DFT results

formula & symmetry & system & functional & result \\
\hline
Al$_4$Ni$_3$Ru$_2$Ti & P4mm, No. 99 & - & GGA-PBEsol & lowest optical phonon frequency at Γ (imaginary shown as negative) 86.67 1/cm \\
CaY2Cu & P4/mmm & - & PET-OMAD-S (machine-learned potential) & Hill-averaged shear modulus G$_H$ 22.17 GPa; Young's modulus (Voigt–Reuss–Hill average) 55.92 GPa; elastic constant C$_{11}$ 78.59 GPa; elastic constant C$_{12}$ 22.09 GPa; elastic constant C$_{13}$ 23.65 GPa; elastic constant C$_{33}$ 58.29 GPa \\
Sr3InRhO6 & R-3c & tin substitutional on rhodium, 1 in 4 & GGA-PBEsol & substitution energy E$_{sub}$ -0.1 eV \\
Nb$_3$CaO$_6$ & Immm, No. 71 & $\mathrm{Zr_{Nb}}$ (6-fold site), 1 in every 12 substituted & HSE & N(E) within ~0.4 eV of E$_F$ 0.178 states/eV per atom \\